[PBEsol on HSE06 geometries] wurtzite ZnO, complex of an In dopant on a Zn site and a Zn vacancy, charge +1, spin 1, about Cs symmetry, nucleus: Zn with 4 O at 1.93 to 2.02 Å, 2.02 Å from the atom with the most spin, mean of 2 alike (remark: the isotropic part lacks core polarization): isotropic ⁶⁷Zn hyperfine coupling a = -7.37 MHz, axial ⁶⁷Zn hyperfine coupling b (A∥ = a + 2b) = 1.05 MHz